DFT results

r²SCAN gives the (210) surface of Mn3Co8Si5 (Pm-3m) a surface energy of 2.51 J/m2.

r2SCAN+rVV10 predicts that Lu2MgTe4 (Fd-3m, no. 227) has a bulk modulus of 47 GPa.

r2SCAN+rVV10 predicts that BaCa(CO3)2 (P21/m) has a depth of the self-trapped hole's level of 2.03 eV and a hole self-trapping energy of 0.80 eV.

r2SCAN+rVV10 predicts that tetragonal scheelite BiVO4 (remark: no self-trapped carrier was found) has a hole self-trapping energy of 0.00 eV.

r2SCAN+rVV10 gives the (001) face of y-Y2Si2O7 a surface energy of 1.23 J/m2.

As measured, CuFeO2 (R-3m) has a density of 5.41 g/cm³ (delafossite). r2SCAN+U+rVV10 gives 3R-CuFeO2 a density of 5.54 g/cm³ and an energy above competing phases of 10 meV/atom.

r2SCAN+rVV10 gives Y12Sn4SiS28 (P1, no. 1) a formation energy of -1.76 eV/atom.

r²SCAN predicts that the (310) face of Mg7In2 (C2/m, no. 12) (remark: on (310), next to Mg) has a barrier to splitting gaseous H2 in r2SCAN of 0.868 eV, a transition-state energy for splitting H2 in r2SCAN of 0.87 eV and an energy of H2's fragments side by side in r2SCAN of -0.39 eV.

PBEsol predicts that YZr3N4 (Pm-3m, no. 221) has a magnetic moment of 0.00 μB/atom.

r²SCAN predicts that Ta2V3Ge (P6_3/mmc, no. 194) has a volume of 14.9 Å³/atom.

r2SCANh predicts that Ag16Be7MnGe8S32 (I-4, no. 82) has a volume of 20.0 Å³/atom.

HSE06 predicts that double perovskite Sr2AlTaO6 has a magnetic moment of 0.00 μB/atom.